Calculated properties

r²SCAN gives Cu₂PS₄(123) surface (space group I4̄, no. 82) a surface energy γ of 0.4 J m-2.

r²SCAN gives Auᵢ in monoclinic Dy₂O₃ (space group C2/m, no. 12) an Au–host binding energy for a single guest atom of -5.65 eV.